Calculated properties

According to BEEF-vdW, Ru3PdGa4 in Pmmm (compare: elements) has a formation energy in BEEF-vdW of -0.388 eV per atom and a spread of the formation energy over BEEF-vdW's ensemble of 0.114 eV per atom.
According to BEEF-vdW, Sc4GeS2 in Cmcm (compare: mixture) has a formation energy in BEEF-vdW of -1.357 eV per atom, a spread of the formation energy over BEEF-vdW's ensemble of 0.135 eV per atom, a spread of the energy above the mixture of its competing phases of 19 meV per atom and a share of the ensemble in which it lies below the mixture of its competing phases of 5 %.